| Crystal | Space group | Case | Functional | γ_surf [J m-2] |
|---|---|---|---|---|
| ordered Hf2.5Zr0.5Co2 | P4/mmm | (110)-oriented surface, t_film = 6.7 Å | PET-OMat-S (machine-learned potential) | 1.50 |